DFT results

r2SCAN+rVV10 shifted to the HSE06 gap gives C$_{9}$H$_{14}$Br$_{5}$Cu$_{2}$N (space group P$\bar{1}$, no. 2) a coefficient of direct absorption for 589 nm light of 8.4 per μm.
r2SCAN+rVV10 shifted to the HSE06 gap predicts that Br8 I1 Rb2 (space group P$\bar{1}$, no. 2) has a coefficient of direct absorption for 589 nm light of 6.1 per μm.
r2SCAN+rVV10 shifted to the HSE06 gap predicts that Cl8 H2 K1 Rh1 (space group P$\bar{1}$, no. 2) has a coefficient of direct absorption for 589 nm light of 11 per μm and a theoretical maximum power conversion efficiency of a 0.5 μm thick solar cell from direct absorption of 24.2 %.
r2SCAN+rVV10 shifted to the HSE06 gap predicts that I4 Nb1 O1 Rb1 (space group C2, no. 5) has a coefficient of direct absorption for 589 nm light of 18 per μm.
r2SCAN+rVV10 shifted to the HSE06 gap predicts that C$_{32}$H$_{32}$N$_{2}$O$_{2}$ (space group P$\bar{1}$, no. 2) has a coefficient of direct absorption for 589 nm light of 16 per μm.
r2SCAN shifted to the HSE06 gap gives Ag1 Au1 Br2 F3 (space group P$\bar{1}$, no. 2) a coefficient of direct absorption for 589 nm light of 29 per μm.
r2SCAN+rVV10 shifted to the HSE06 gap predicts that CsAuI2Cl (space group I4/mmm) has a coefficient of direct absorption for 589 nm light of 35 per μm.
r2SCAN shifted to the HSE06 gap predicts that Ir1 O6 Sn1 Sr2 (space group P2$_{1}$/c, no. 14) has a coefficient of direct absorption for 589 nm light of 32 per μm.
r2SCAN shifted to the HSE06 gap predicts that Au3 O6 Po1 (space group C2/m, no. 12) has a coefficient of direct absorption for 589 nm light of 29 per μm.
r2SCAN+U shifted to the HSE06 gap gives Ag1 F6 Fr2 Ni1 (space group I4/mmm, no. 139) a coefficient of direct absorption for 589 nm light of 18 per μm.
r2SCAN shifted to the HSE06 gap predicts that La2 N4 Pu1 (space group Pbam, no. 55) has a coefficient of direct absorption for 589 nm light of 17 per μm.
r2SCAN shifted to the HSE06 gap gives Ag1 C2 O6 Tl2 (space group C2/m, no. 12) a coefficient of direct absorption for 589 nm light of 39 per μm.
r2SCAN+U+rVV10 shifted to the HSE06 gap predicts that RbHgFe2Cl8 (space group C2/m) has a coefficient of direct absorption for 589 nm light of 7.3 per μm and a theoretical maximum power conversion efficiency of a 0.5 μm thick solar cell from direct absorption of 15.4 %.
r2SCAN+rVV10 shifted to the HSE06 gap gives Ra2Po3 (space group P-1) a coefficient of direct absorption for 589 nm light of 40 per μm.
r2SCAN+rVV10 shifted to the HSE06 gap gives MgPuBr4 (space group P2/m) a coefficient of direct absorption for 589 nm light of 13 per μm.
r2SCAN+rVV10 shifted to the HSE06 gap gives Ag1 Br6 K4 (space group P4/mnc, no. 128) a coefficient of direct absorption for 589 nm light of 19 per μm.
r2SCAN+U shifted to the HSE06 gap predicts that Na2 Ni5 O10 (space group P$\bar{1}$, no. 2) has a coefficient of direct absorption for 589 nm light of 22 per μm.
r2SCAN+U shifted to the HSE06 gap predicts that FeP4O12 (space group P21) has a coefficient of direct absorption for 589 nm light of 5.6 per μm.
r2SCAN+rVV10 shifted to the HSE06 gap gives Br6 Rb1 Ru1 Tl1 (space group P312, no. 149) a coefficient of direct absorption for 589 nm light of 7.7 per μm and a theoretical maximum power conversion efficiency of a 0.5 μm thick solar cell from direct absorption of 19.3 %.
r2SCAN shifted to the HSE06 gap predicts that ordered In$_{1.5}$Ga$_{0.5}$F$_{3}$ (space group Fmmm, no. 69) has a coefficient of direct absorption for 589 nm light of 6.6 per μm.
r2SCAN shifted to the HSE06 gap gives AgOs(PO4)2 (space group C2/m) a coefficient of direct absorption for 589 nm light of 21 per μm.
r2SCAN shifted to the HSE06 gap gives Ag1 F6 K2 Mg1 (space group P4/mmm, no. 123) a coefficient of direct absorption for 589 nm light of 33 per μm.
r2SCAN shifted to the HSE06 gap predicts that Se5 Th2 (space group Pbcn, no. 60) has a coefficient of direct absorption for 589 nm light of 36 per μm.
r2SCAN shifted to the HSE06 gap gives Ge1 Ir1 O6 Sr1 (space group P$\bar{3}$1c, no. 163) a coefficient of direct absorption for 589 nm light of 7.5 per μm.
r2SCAN+rVV10 shifted to the HSE06 gap predicts that C18H8B2N4O4 (space group P-1) has a coefficient of direct absorption for 589 nm light of 5.0 per μm.
r2SCAN shifted to the HSE06 gap gives AgAuF3 (space group Pmmn) a coefficient of direct absorption for 589 nm light of 34 per μm.
r2SCAN+rVV10 shifted to the HSE06 gap gives As1 Cl1 Hg2 (space group Pmma, no. 51) a coefficient of direct absorption for 589 nm light of 9.4 per μm.
r2SCAN+rVV10 shifted to the HSE06 gap predicts that CsRbTe5 (space group Cm) has a coefficient of direct absorption for 589 nm light of 25 per μm.
r2SCAN shifted to the HSE06 gap gives ordered K$_{0.5}$Na$_{1.5}$AgP (space group Pm, no. 6) a coefficient of direct absorption for 589 nm light of 24 per μm.
r2SCAN shifted to the HSE06 gap gives H4 Na3 Rh1 (space group Cmcm, no. 63) a coefficient of direct absorption for 589 nm light of 28 per μm.
r2SCAN shifted to the HSE06 gap gives Na3LiTcO5 (space group P-1) a coefficient of direct absorption for 589 nm light of 16 per μm.
r2SCAN+rVV10 shifted to the HSE06 gap gives C20H12N2O2 (space group P-1) a coefficient of direct absorption for 589 nm light of 4.8 per μm.